crystal & system & method & remark & result \\
\hline
bare Mo(110) & C atom (bonded to 3 H and Si; one of 3 alike) of intact adsorbed SiMe3(OMe), coverage 0.89 per nm² & RPBE ΔSCF on r2SCAN+rVV10 geometries & not checked against measurements; the hole is probably overscreened in this small cell; a charge-transfer final state, so the main line may lie higher & core-level C 1s binding-energy shift (relative to C bonded to 3 H and Si in gaseous SiMe3(OMe), after adding the adsorbate-free surface's work function) 0.01 eV \\
bare, unpassivated (100) TiN & C atom (in CH3; bonded to 3 H, and to Ti of the surface) of the adsorbed product of the step GaMe3 → GaMe2* + Me*, areal coverage of 0.86 per square nanometer & RPBE ΔSCF on r2SCAN+rVV10 geometries & not checked against measurements; the program warned about the relaxation's electronic state; the product may have lower forms & ΔBE(C 1s) vs. C bonded to 3 H and Ga in GaMe3(g) (adsorbate-free surface work function added) -3.85 eV \\
Ru(0001)-p(2×2)-O (θ = 1/4, hcp sites) & C atom (bonded to 3 H and C; C-C 1.53 Å) of intact adsorbed ZnEt2, areal coverage of 0.57 per square nanometer & RPBE ΔSCF on r2SCAN+rVV10 geometries & not checked against measurements; at best metastable, as a reacted form is lower & C 1s core-level shift vs. C bonded to 3 H and C in gaseous DEZ (adsorbate-free surface work function added) -1.14 eV \\
clean Cu(100) & C atom (in C6H18N3Sn; bonded to 3 H and N; one of 6 alike) of reacted Sn(NMe2)4 (split into C6H18N3Sn (on Cu) and C2H6N (on Cu)), areal coverage of 0.99 per square nanometer & PBEsol ΔSCF on r2SCAN+rVV10 geometries & not checked against measurements; other products may be lower & C 1s BE shift vs. C bonded to 3 H and N in Sn(NMe2)4(g) (WF of adsorbate-free surface added) -0.96 eV \\